With r²SCAN+rVV10, we obtain for an unsupported 6-cation-layer ZrO2 (101) slab cleaved from the tetragonal P42/nmc phase (hkl in the 3.6 × 3.6 × 5.2 Å setting, 1×2 supercell, unpassivated, 2 La-substituted Zr sites and 1 O vacancy per 91 Å² cell, dopants in the first cation layer from the surface) (remark: not checked against measurements) a mean La ECoN of 6.85, an avg. bond length (La) of 2.453 Å, an average Bader charge of La of 2.17 e, a La–La nearest-neighbour separation of 7.19 Å, a nearest oxygen vacancy–lanthanum distance of 4.08 Å and a mean bond-vector change far from the dopant atoms of 0.04 Å.